Computed values

The V_O–B complex in IrO2 (P42/mnm) (B next to 3 O, host Ir displaced off the lattice sites) was studied in DFT (r2SCAN), where its energy quantum of the softest of the three localised boron vibrations with the host held fixed equals 55 meV, its second-lowest of the three local vibrational mode energies of B (host atoms fixed) equals 98 meV and its ħω_max of the three B modes (fixed host) equals 112 meV.

Within DFT (r2SCAN), a B interstitial defect in TaSi2 (P6222) (most stable site, B next to 4 Si and 4 Ta) is found to have an energy quantum of the softest of the three localised boron vibrations with the host held fixed of 63 meV, a second-lowest of the three local vibrational mode energies of B (host atoms fixed) of 76 meV and a ħω_max of the three B modes (fixed host) of 84 meV.